r²SCAN+D4 predicts that tetragonal Li<sub>5</sub>NCl<sub>2</sub> (I-4m2, #119) has a mean atomic volume of 13.8 Å3/atom.

DFT-r2SCAN gives SrRhBi3 (I4mm) a mean atomic volume of 29.6 Å3/atom.

DFT-r2SCAN predicts that tetragonal Ru<sub>2</sub>LaSi<sub>2</sub> (I4/mmm, #139) has a mean atomic volume of 17.8 Å3/atom.

DFT-r2SCAN gives monoclinic CaAg<sub>2</sub>C<sub>4</sub>N<sub>4</sub> (P2/m, #10) a mean atomic volume of 18.7 Å3/atom.